- bare W(110), Ru atom (bonded to 4 C, and to 4 W of the surface) of intact adsorbed (benzene)(1,3-cyclohexadiene)ruthenium, coverage 0.88 per nm²: r2SCAN ΔSCF on r2SCAN+rVV10 geometries (remark: its lab check passed, but had no case like this; partly dissociated, with a bond stretched by over 18%; its calibration, in a metal, may not carry over; less sure for a transition metal in a compound) Ru 3d5/2 core-level binding energy relative to EF (calibrated against one experimental peak) 279.53 eV
- (2×2)-O_hcp/Ru(0001) at θ_O = 0.25, surface Ru atom (bonded to 9 Ru, and to C of the adsorbate; 1.2 Å below the adsorbate-free surface's top heavy atom) beside intact adsorbed CF3, coverage = 0.99/nm2: r2SCAN ΔSCF on r2SCAN+rVV10 geometries (remark: its lab check passed, but had no case like this) Ru 3d5/2 core-level binding energy relative to EF (calibrated against one experimental peak) 279.58 eV, EB(Ru 3d5/2) − EB(substrate Ru 3d5/2) -0.41 eV, Ru 3d5/2 XPS shift due to initial-state effects, measured from the substrate's own peak -0.45 eV, relaxation contribution to the Ru 3d5/2 chemical shift with respect to the substrate peak 0.04 eV
- bare (111)-oriented rhodium surface, Ru atom (in C5H5Ru; bonded to 5 C, and to 3 Rh of the surface) of reacted RuCp2 (split into C5H5Ru (on Rh) and C5H5 (on Rh)), coverage = 1.01/nm2: RPBE ΔSCF on r2SCAN+rVV10 geometries (remark: its lab check passed, but had no case like this; its calibration, in a metal, may not carry over; other products may be lower; less sure for a transition metal in a compound) Ru 3d5/2 core-level binding energy relative to EF (calibrated against one experimental peak) 279.69 eV